First-principles data

Gd-doped polar orthorhombic ZrO2 (Pca2₁) with Gd on 12.5% of cation sites and charge-compensating vacancies on 3.12% of O sites, (001) film at +2% biaxial strain, one quasi-random Zr28Gd4O62 cell by r²SCAN+rVV10 (remark: a more distorted form of the stress-free polar phase is lower) => average dynamical charge of Gd, Born (transverse) 4.03 e, average dynamical charge of Zr, Born (transverse) 5.29 e, average dynamical charge of O, Born (transverse) -2.65 e
polar orthorhombic (Pca21) Hf0.5Zr0.5O2 with Gd on 6.25% of the cation sites, Si on 3.12% of the cation sites and compensating vacancies on 1.56% of the O sites, stress-free, one quasi-random Zr15Hf14Gd2SiO63 cell by r²SCAN+rVV10 => average dynamical charge of Gd, Born (transverse) 4.06 e, average dynamical charge of Hf, Born (transverse) 5.22 e, average dynamical charge of Zr, Born (transverse) 5.30 e, average dynamical charge of Si, Born (transverse) 3.86 e, average dynamical charge of O, Born (transverse) -2.61 e